{"formula": "Mo₃NiPt₂", "sg": "Pmmn", "case": "(0 0 1) face", "xc": "DFT (r2SCAN)", "r2SCAN-calculated fluorine adsorption energy ΔE_F [eV]": -0.59}
{"formula": "Fe₂Mo₃O₁₂ (ferric molybdate)", "sg": "P1̄", "xc": "r2SCAN+U+rVV10", "G [GPa]": 26, "Young's modulus of elasticity [GPa]": 64}
{"formula": "Ca₄InBi", "sg": "Pmc2₁", "xc": "r2SCAN+rVV10", "cell volume per atom [Å3/atom]": 32}
{"formula": "La6IrO12", "sg": "R-3", "xc": "DFT (r2SCAN)", "ΔEf [eV atom⁻¹]": -3.1}
{"formula": "KBa₇Bi₃Se₃", "sg": "R3", "xc": "DFT (r2SCAN)", "computed minimum direct energy gap [eV]": 1.21}
{"formula": "Cs₂(N₃)I", "sg": "P4/mbm", "case": "(1 0 2) face", "xc": "r2SCAN+rVV10", "surface energy σ [J/m2]": 0.2}
{"formula": "KBa₂SrRu₂O₉", "sg": "P6₃/mmc", "case": "(101̄4) face", "xc": "DFT (r2SCAN)", "work function φ [eV]": 3.4}
{"formula": "Hg2Zr4N3", "sg": "R-3m", "xc": "DFT (PBEsol)", "ΔEf [eV atom⁻¹]": -1.4}
{"formula": "HfZr₃C₃", "sg": "Pm3̄m", "xc": "DFT (r2SCAN)", "bulk modulus B [GPa]": 203}
{"formula": "WP₁₂O₂₄", "sg": "P1̄", "xc": "DFT (r2SCAN)", "G [GPa]": 37, "Young's modulus of elasticity [GPa]": 83}
{"formula": "Al₂Te₂S", "sg": "Cc", "case": "(1 0 0) face", "xc": "r2SCAN+rVV10", "remark": "may be polar", "surface energy σ [J/m2]": 0.5}
{"formula": "ZnI₂ (zinc iodide)", "sg": "P1", "xc": "r2SCAN+rVV10", "computed energy band gap [eV]": 2.6, "expt.": "ZnI2 (I41/acd): band gap 4.75 eV"}
{"formula": "TaTe₂Cl₆", "sg": "P1̄", "case": "Hᵢ center", "xc": "r2SCAN+rVV10, against HSE06's band edges", "ΔE_form(H_i, q = +1) at the VBM [eV]": -0.47}
{"formula": "orthorhombic chromium monoboride", "xc": "DFT (r2SCAN)", "ΔEf [eV atom⁻¹]": -0.4, "expt.": "formation enthalpy -75.4 kJ/mol (orthorhombic)"}
{"formula": "Na15CuSi16O16N16", "sg": "P1", "case": "no spin", "xc": "DFT (r2SCAN)", "density [g/cm^3]": 3.02, "atomization energy per atom [eV atom⁻¹]": 5.26}
{"formula": "Zr₂CO", "sg": "P6₃mc", "case": "(101̄1) face", "xc": "DFT (r2SCAN)", "surface energy σ [J/m2]": 2.0}